Q: What does r2SCAN+rVV10 give for Ca2Pd3(0001) surface [R-3m, No. 166]?
A: The γ_surf is 0.80 J/m2.

Q: What does r2SCAN+rVV10 give for MgZnTe2(102) surface [I-42d, No. 122]?
A: The γ_surf is 0.45 J/m2.